According to r²SCAN, Cl trapped at a vacancy of C in cubic HfC in Fm-3m (chlorine with 6 Hf in its first coordination shell) has a Cl vibrational energy ħω (lowest of three modes, frozen host lattice) of 43 meV, a Cl LVM energy (middle of 3 modes, fixed host) of 43 meV and a highest Cl vibrational frequency ħω in the rigid-lattice approximation of 43 meV. At the r²SCAN level, Cl trapped at a vacancy of Mo in orthorhombic Mo2C in Pbcn (3 Mo and 4 C around the Cl atom, C of the host moved out of lattice position) shows a Cl vibrational energy ħω (lowest of three modes, frozen host lattice) of 39 meV, a Cl LVM energy (middle of 3 modes, fixed host) of 41 meV and a highest Cl vibrational frequency ħω in the rigid-lattice approximation of 43 meV.